Calculated properties

| Formula | System | Method | Remark | ¹⁷O NMR quadrupolar coupling parameter C_Q [MHz] | Electric field gradient asymmetry parameter |
|---|---|---|---|---|---|
| reduced-density amorphous InGaZnO<sub>4</sub> (ρ = 5.53 g cm⁻³) | O atom (neighbours Ga at 1.81 Å (which has 4 O), Zn at 1.92 Å (4 O), In at 2.17 Å (4 O); 3.32 Å from the defect) at an O vacancy (charge 0; the missing O was bonded to 2 In and 1 Ga; nearest metals In at 1.5 Å, Ga at 1.7 Å, In at 2.5 Å, Zn at 3.2 Å and In at 3.5 Å) | r2SCAN | such values missed their lab check; a learned potential made the glass | 4.19 | 0.81 |